crystal	symmetry	system	functional	remark	result
ZrMnAl	Amm2	-	PBE	-	largest on-site spin moment 2.500 μB
In6CrO12	R-3	-	PET-OMAD-S (machine-learned potential)	without LO-TO splitting	maximum zone-center phonon frequency (no LO-TO splitting) 677 cm-1
Mo6IrAu	Pm-3	+1% biaxial strain in the (110) plane	rev-vdW-DF2	-	mean density of states in a window of roughly ±0.2 eV centred on EF 1.072 states/eV per atom
elpasolite caesium silver bismuth bromide	-	uniaxial ε_[111] = -2.25%, ε⊥ = 0	PBEsol	-	mean nearest-neighbour (NN) spacing 2.970 Å; distance from bismuth to the closest atom in its first coordination shell 2.826 Å; first-shell Bi bond distance (max.) 2.826 Å
Cs5RbFe2O5	Cm	-	r2SCAN	-	magnetic moment per atom 0.00 Bohr magnetons per atom
rock-salt silver monochloride	-	-3% equibiaxial strain in (110)	vdW-DF	-	E_strain 4.174 meV/atom; average in-plane normal stress (+ tensile, − compressive) -0.919 GPa
LiBiTiSnO6	R3	-	HSEsol	-	calculated band gap Eg 3.41 eV
Li2TaSbO6	R-3	-	LDA	-	electron effective mass m* 0.64 m_0